1. amorphous SiO2 with 4.1 OH per nm², reaction [C7H5O2]* + Ru(EtCp)2 → EtCp* + [C7H5O2]Ru(EtCp) (Ru(EtCp)2 = bis(ethylcyclopentadienyl)ruthenium) at a full inhibitor layer of benzoic acid (bound by PhCOOH + OH* → C7H5O2* + H2O; 3.4 per nm²), 1.45 nm² cell, gas at 10 Pa: transition-state theory on optB88-vdW//r2SCAN+rVV10 (remark: not checked against measurements; from a constrained structure, not a true saddle; one patch of a glass that a learned potential made; the slab has a lower form; with estimated vibrations) log10[k(250 °C)/s⁻¹] for the adsorbed precursor state reacting -41.6, log10 of the probability of reaction per gas-surface collision at 250 °C -50.3
2. non-crystalline HfO2 with 6.7 surface OH groups per square nanometer, reaction O-H* + Hf(NMe2)4 → O-Hf(NMe2)3* + HNMe2 (Hf(NMe2)4 = tetrakis(dimethylamido)hafnium) at a full inhibitor layer of p-toluidine (bound by toluidine + OH* → C7H8N* + H2O; 4.2 per nm²), less one molecule per cell,, cell footprint 1.19 nm², gas pressure set to 10 Pa: transition-state theory on HSE06-D3(BJ)//r2SCAN+rVV10 (remark: not checked against measurements; from a constrained structure, not a true saddle; one patch of a glass that a learned potential made; with estimated vibrations) log10[k(250 °C)/s⁻¹] for the adsorbed precursor state reacting -19.1
3. bare W(110), reaction HfI4 → HfI3* + I* at a full inhibitor layer of butanethiol (bound by BuSH → C4H9S* + ½ H2; 6.1 per nm²), 1.48 nm² cell, gas at 10 Pa: transition-state theory on optB88-vdW//r2SCAN+rVV10 (remark: not checked against measurements; from a constrained structure, not a true saddle; the inhibitors move aside, over an unknown barrier; with estimated vibrations) log10[k(250 °C)/s⁻¹] for the adsorbed precursor state reacting -35.5
4. clean copper (111) surface, reaction HfCp(NMe2)3 → Hf(C5H5)(NMe2)2* + NMe2* (HfCp(NMe2)3 = (cyclopentadienyl)tris(dimethylamido)hafnium) at a full inhibitor layer of butanoic acid (bound by nPrCOOH → C4H7O2* + ½ H2; 6.1 per nm²), cell footprint 1.48 nm², gas pressure set to 10 Pa: transition-state theory on optB88-vdW//r2SCAN+rVV10 (remark: not checked against measurements; a structure isn't fully relaxed; a surface atom is drawn up, over an unknown barrier; from a constrained structure, not a true saddle; its electronic state is in doubt; with estimated vibrations) log10[k(250 °C)/s⁻¹] for the adsorbed precursor state reacting -22.8